DFT results

Task: estimate the an independent-particle absorption spectrum (r²SCAN, shifted to G0W0's gap) result for rhombohedral NaTa(BO3)2 (R-3, No. 148) (gap: G0W0, wavelength: 589, thickness: 500).
Answer: theoretical height of the onset of absorption above the band gap 0.34 eV, refractive index at 589 nm 1.77 and birefringence at 589 nm 0.108

Task: estimate the an independent-particle absorption spectrum (r²SCAN, shifted to HSE06's gap) result for monoclinic Rb6W2MoO12 (C2/m, No. 12) (gap: HSE06, wavelength: 500, thickness: 500).
Answer: theoretical height of the onset of absorption above the band gap 0.08 eV, refractive index at 500 nm 1.74 and birefringence at 500 nm 0.016